When tin replacing arsenic in Rb5AgAs2 (R-3m) (substituted fraction x = 1/8) is calculated with r2SCAN+D3(BJ), the total magnetic moment per cell is 1 μ_B and the largest on-site spin moment is 0.208 μ_B.
We ran PET-MAD-S 1.6 (machine-learned potential) on a neutral germanium vacancy (site 3 of 3) in SnGe5Te6 (Pm) (relative to the pure elements, supercell of 24 atoms) and found that its formation energy is 0.09 eV.
When a (110)-oriented NaCaP surface (F-43m) (4.7 Å thin film) is calculated with TASK, the VBM depth below vacuum is 3.40 eV.
We ran PBEsol on Ti4Co16CuNi3 (P-43m) and found that its total magnetic moment per atom is 0.82 μB/atom.
We ran r2SCAN+SOC on a (110)-oriented CsCl-type ThSe surface (20.4 Å thin film) and found that its surface formation energy is 1.10 J m⁻².
When CrCo5Al4 (P4/mmm) is calculated with PBEsol, the lowest zone-center optical phonon frequency (negative if imaginary) is 104.4 cm⁻¹.
We ran PBEsol on a (11-20)-oriented Ce2N2Se surface (P-3m1) (5.8 Å thin film) and found that its E_vac − E_CBM is 3.17 eV.
When Ca5NbN4F2 (Amm2) is calculated with PBEsol, the DOS near E_F (about ±0.4 eV) is 0.204 states/eV per atom.
When a (11-20) film of Fe6Co (roughly 10 Å in thickness, a {321} face of the cubic parent, outermost iron substituted with aluminum) is calculated with PBEsol, the E_vac − E_F is 4.45 eV.
We ran HSE06 on a (001) film of MoNiB2 (about 13 Å thick (on the ordered crystal's own axes), with Pt for the outermost Ni) and found that its calculated E_gap is 0.00 eV.
When FeCo3Pd2 (P3m1) is calculated with vdW-DF2, the DOS near E_F (about ±0.2 eV) is 0.924 states/eV per atom, the spin polarization near the Fermi level is -58.08 % and the largest on-site spin moment is 2.515 μ_B.
We ran mBEEF on a neutral zirconium-on-scandium antisite defect (9-fold site) in Sc2Zr2BiAs (I4mm) (relative to the pure elements, supercell of 30 atoms) (remark: doubtful: it includes the strain energy of another functional's geometry) and found that its formation energy is 0.18 eV.
When LiCuIn4AsPS4 (Pmn21) is calculated with r2SCAN (remark: doubtful), the hole eff. mass (directional harmonic avg.) is 0.408 m_0.
When a neutral Se vacancy (site 1 of 3) in ZnGa2SSe3 (P1) (35-atom cell, from the pure elements) is calculated with PET-OMat-S (machine-learned potential), the formation energy is 2.36 eV.
When a neutral silver-on-zirconium antisite defect (13-fold site) in Zr3AgZn2 (P4/mmm) (relative to the pure elements, supercell of 24 atoms) is calculated with r2SCAN+SOC (remark: doubtful: it includes the strain energy of another functional's geometry), the formation energy is 0.62 eV.
When MgCN2 (I-42d) is calculated with mBJ, the average electron effective mass is 0.79 m_0.
We ran r2SCAN on Mn2Fe2Co (R-3m) and found that its lowest zone-center optical phonon frequency (negative if imaginary) is 99.41 cm⁻¹.
When a neutral nickel vacancy (site 2 of 3) in Ca2Ni3P4 (P-4m2) (relative to the pure elements, supercell of 36 atoms) is calculated with N12 (remark: doubtful: it includes the strain energy of another functional's geometry), the formation energy is 1.85 eV.
When a (001)-oriented YHfSb surface (P4/nmm) (8.1 Å thin film) is calculated with PBEsol, the surface formation energy is 0.98 J m⁻².
When a neutral iridium vacancy in IrGe4 (C2/c) (periodic cell with 30 atoms) is calculated with mTASK (remark: doubtful: the cells may differ in a second way, such as a distortion that only some of them made, so their differences needn't come from the stated change), the DOS near E_F (about ±0.4 eV) is 0.249 states/eV per atom.
When Zr3FeCu (C2/m) is calculated with HSE03, the calculated E_gap is 0.00 eV.
We ran r2SCAN+rVV10 on La2Ru3CoGa4 (P-4m2) and found that its DOS near E_F (about ±0.4 eV) is 0.649 states/eV per atom.
When PbAl2TiO6 (C2/c) is calculated with PBEsol, the formation energy is -2.64 eV per atom.
When the (010) surface of Al2NP (Cm) (3.5 Å film) is calculated with HSE06, the surface formation energy is 0.72 J m⁻².
When La2YSb2 (P4/mbm) is calculated with optPBE-vdW, the DOS near E_F (about ±0.2 eV) is 1.118 states/eV per atom.
When In3Al2P3As2 (Imm2) is calculated with PBEsol, the mean atomic volume is 24.3 Å³ per atom.
When a neutral cesium vacancy in Cs2NaCrF6 (Fm-3m) (relative to the pure elements, supercell of 40 atoms) is calculated with TM (remark: doubtful: it includes the strain energy of another functional's geometry), the formation energy is 4.78 eV.
We ran r2SCAN+SOC on the neutral hydrogen interstitial in VWPt6 (P-6m2) (periodic cell with 24 atoms) and found that its DOS near E_F (about ±0.4 eV) is 0.697 states/eV per atom.
When the (100) surface of Mg2AuGaSe4 (I-42m) (5.9 Å film) is calculated with HSE06, the nearest-neighbor distance averaged over all atoms is 2.380 Å, the vertical distance between the film's topmost and bottommost nuclei is 6.442 Å and the shortest nearest-neighbor distance is 2.305 Å.
When a (100)-oriented YbNi2Si2 surface (I4/mmm) (5.8 Å thin film) is calculated with HSE06 (remark: doubtful: it includes the strain energy of another functional's geometry), the surface formation energy is 1.48 J m⁻².
When a (11-20)-oriented TlCrVI6 surface (P312) (10.6 Å thin film) is calculated with LDA, the E_vac − E_F is 5.16 eV.
When selenium replacing sulfur (site 1 of 3) in Ba2CdS3 (Pnma) (substituted fraction x = 1/24) is calculated with GW (G₀W₀@PBEsol), the calculated widest DOS gap near the Fermi level E_F is 3.042 eV and the calculated gap between the highest occupied and lowest unoccupied levels is 3.042 eV.